Ge(111), with one H on each top Ge atom, etch step (*Ge)3GeBr + HF(g) → (*Ge)2GeBrF + *GeH (HF breaking the Ge-Ge back bond), 1.25 nm² cell | RPBE//r2SCAN+rVV10 (remark: r2SCAN+rVV10 missed its lab check on barriers) | activation energy E_a, referenced to the adsorbed state: 2.41 eV | transition-state energy vs. reactants at infinite separation: 2.31 eV | reverse activation energy: 1.29 eV
hydroxylated monoclinic ZrO₂(001) surface bearing 7.5 bridging OH per nm², reaction O-H* + ZnEt2 → O-ZnEt* + C2H6 (first ligand exchange), 1.07 nm² cell | r2SCAN+rVV10 (remark: this method missed its lab check on barriers) | forward barrier from the adsorbed state: 0.54 eV | relative energy of the TS (separated reactants = 0): -0.63 eV | activation barrier for the reverse reaction, starting from the adsorbed products: 1.63 eV | overall energy barrier including desorption (largest rise from any state to a subsequent one): 0.54 eV
amorphous Hf₂Si₂O₅N₂ network, reaction Hf-O + H2 → Hf-H + H-O of one molecule with one Hf-O bond, at the bond with the lowest transition state found | r2SCAN on r2SCAN+rVV10 geometries (remark: barely checked against measurements; a learned potential made the glass; probably about 0.2 eV too low, to judge by coupled cluster on molecules; the search is unsure in glasses with a metal; the attacked bond doesn't fully break; a higher saddle may lie on the way) | transition-state energy above the molecule's lowest state beside the bond: 0.93 eV
amorphous ZrF4, ligand transfer F* + AlCl(CH3)2 → Cl* + AlF(CH3)2, which hands Cl to a top Zr atom (originally bonded to 6 F), 1.39 nm² cell | r2SCAN+rVV10 (remark: this method missed its lab check on barriers; a higher saddle may lie on the way; a lower path may exist; one site of one small amorphous model) | activation energy E_a, referenced to the adsorbed state: 0.53 eV | transition-state energy vs. reactants at infinite separation: -1.11 eV | reverse activation barrier relative to the adsorbed products: 0.46 eV
clean GaSb (110), reaction AsH2C(CH3)3(g) → AsHC(CH3)3* + H* (dissociative adsorption; AsHC(CH3)3 goes to the Ga atom and H to the Sb atom) at two bonded surface atoms (bare Ga and bare Sb), 1.58 nm² cell | ωB97M-V//r2SCAN+rVV10 (remark: r2SCAN+rVV10 missed its lab check on barriers) | E_a (relative to the adsorbed state): 1.60 eV | saddle-point energy relative to the separated reactants: 0.56 eV | reverse activation energy: 1.29 eV
clean GaN(101̄0) surface, etch step CF3I(g) → CF3 (on 1 Ga) + I (on 1 Ga), where the CF3 is held only through its F, with no bond from its C to the surface (CF3I breaking its C-I bond), 0.99 nm² cell | RPBE//r2SCAN+rVV10 (remark: not checked against measurements) | forward barrier from the adsorbed state: 1.35 eV | relative TS energy (separated reactants = 0): 1.05 eV | overall activation energy (maximum energy increase from any state to any subsequent state): 1.46 eV
SiO₂(101) (α-cristobalite, 4.9 single silanols/nm²), reaction O-Pd(acac)* + HCOOH → O-Pd(O2CH)* + Hacac (co-reactant's ligand exchange; following O-H* + Pd(acac)2 → O-Pd(acac)* + Hacac; the grafted Pd is bonded to one O and one OH of the surface), 1.63 nm² cell | HSE06-D3(BJ)//r2SCAN+rVV10 with a ωB97M-V cluster correction (remark: r2SCAN+rVV10 missed its lab check on barriers) | forward barrier from the adsorbed state: 1.35 eV | relative energy of the TS (separated reactants = 0): 0.51 eV | activation barrier for the reverse reaction, starting from the adsorbed products: 0.03 eV
pristine bixbyite Y₂O₃(111) surface, ligand transfer O* + Hacnac → O-H* + acnac* (acnac = 4-iminopent-2-en-2-olate), which hands acnac to a top Y atom (originally bonded to 5 O), 1.94 nm² cell | HSE06-D3(BJ)//r2SCAN+rVV10 (remark: not checked against measurements; the ligand ends on another atom) | activation energy E_a, referenced to the adsorbed state: 0.05 eV | transition-state energy vs. reactants at infinite separation: -1.87 eV | reverse activation energy: 0.65 eV | overall energy barrier (largest energy rise from any state to any later state): 0.05 eV